Calculated properties

Mo₄S₅SeTe₂ (Pm, monoclinic), V_S× (site 3 of 5), supercell of 24 atoms
functional: HSE06+D3(BJ)
remark: doubtful
cell spin magnetic moment: 0.500 Bohr magnetons
largest local magnetic moment (spin contribution): 0.369 Bohr magnetons

W4Mo4CoNi (P1)
functional: BEEF-vdW
remark: doubtful: it includes the strain energy of another functional's geometry
formation energy referenced to the Cm phases of W₂Mo₂Co and W₂Mo₂Ni: -1.536 meV per atom

WTiO4 (Pmc21), N substituting for O (next to 2 W), 1 in 16
functional: optB88-vdW
density of electronic states g(E) within roughly 0.4 eV on either side of the Fermi level: 0.412 states/eV per atom

Sr2IrAuIn4 (Amm2), neutral Au vacancy, 32-atom cell
functional: AM05
density of electronic states g(E) within roughly 0.4 eV on either side of the Fermi level: 0.506 states/eV per atom

CaMnSb₂ (P4/nmm, tetragonal)
functional: HSE06
remark: not the ground state
calculated band gap: 0.00 eV

GaAl2P3 (P3m1), neutral P vacancy (next to 3 Al and 1 Ga), 24-atom cell
functional: PBEsol
remark: doubtful: the moment doesn't fit the electron count, so bands are partly filled on this k-mesh
cell spin magnetic moment: 0.776 Bohr magnetons
largest local magnetic moment (spin contribution): 0.049 Bohr magnetons

Ba2Ga2Al2Se5S3 (P1)
functional: r2SCAN
hole conductivity effective mass (directional harmonic mean): 0.706 mₑ
G_H: 18.04 GPa
VRH Young's modulus: 45.42 GPa
formation energy referenced to the P4/nbm phases of BaGaAlS₄ and BaGaAlSe₄: 5.651 meV per atom
polycrystalline Poisson's ratio ν (Hill average): 0.259
aggregate compressional wave velocity V_P: 3.698 km/s

Bi₃SbS₂Te₄ (Pm, monoclinic), P_Sb, substituted fraction x = 1/4
functional: PET-MAD-S 1.6+D3(BJ) (machine-learned potential)
ΔE_sub: 0.76 eV